PET-OMat-S (machine-learned potential) predicts that trigonal YFe$_{2}$S$_{3}$ (space group P$\bar{3}$m1, no. 164) (remark: not the ground state) has a formation energy of -0.76 eV/atom.
DFT-LDA gives Ca3Ir2Au (space group P4/mmm) (remark: doubtful: it includes the strain energy of another functional's geometry) a formation energy of -0.38 eV/atom.
DFT (PBEsol) predicts that trigonal GaB$_{2}$As$_{2}$Sb (space group P3m1, no. 156) has a formation energy of 0.13 eV/atom.
WC gives orthorhombic ordered Cd$_{0.75}$Zn$_{0.25}$Te (space group Pmm2, no. 25) a formation energy of -0.25 eV/atom.
HSE06 hybrid DFT predicts that cubic Sr$_{3}$ZnO (space group Pm$\bar{3}$m, no. 221) has a formation energy of -1.08 eV/atom.
r2SCAN meta-GGA gives tetragonal Sn$_{2}$HfO$_{4}$ (space group P4$_{2}$/mbc, no. 135) a formation energy of -2.35 eV/atom.
r2SCAN+rVV10 predicts that Sn2GeS5Se (space group P3m1) has a formation energy of -0.45 eV/atom.
MS0 predicts that tetragonal Fr$_{2}$CaCl$_{4}$ (space group I4/mmm, no. 139) has a formation energy of -2.36 eV/atom.
mBEEF gives tetragonal PtAu$_{2}$In (space group P4/mmm, no. 123) a formation energy of -0.22 eV/atom.
PET-OMat-S (machine-learned potential) gives HfTiNi2W2 (space group Imm2) a formation energy of -0.10 eV/atom.
DFT-LDA predicts that orthorhombic Ag$_{4}$Cd (space group Immm, no. 71) (remark: doubtful: it includes the strain energy of another functional's geometry) has a formation energy of -0.01 eV/atom.
optPBE-vdW gives rhombohedral ordered Ba$_{0.5}$Sr$_{0.5}$S$_{0.5}$Te$_{0.5}$ (space group R3m, no. 160) a formation energy of -2.07 eV/atom.